First-principles data

At the r2SCAN meta-GGA level, CaRu<sub>2</sub>SiAs (space group I4mm) shows a formation energy of -0.8 eV/atom.

At the r2SCAN meta-GGA level, La<sub>4</sub>Rh<sub>2</sub>Ir (space group Fdd2) shows a formation energy of -0.7 eV/atom.